Computed values

formula  space group  case  functional  remark  result
SnGeSe2  Pmc21  sheet, 1 layer  LDA  doubtful  ionization potential 4.98 eV
PbCdBr4  P2/m  sheet, 1 layer  HSE06@PBE  -  CBM depth below vacuum 3.52 eV
TiNbSi4  C2  titanium-site hafnium (Hf_Ti), 1 of 5 replaced  SevenNet-0 (machine-learned potential)  -  substitution energy 0.11 eV
TiNbRu2 (110)  Fm-3m  thickness t = 8.7 Å  LDA  -  mean density of states in a window of roughly ±0.2 eV centred on E_F 0.728 states/eV per atom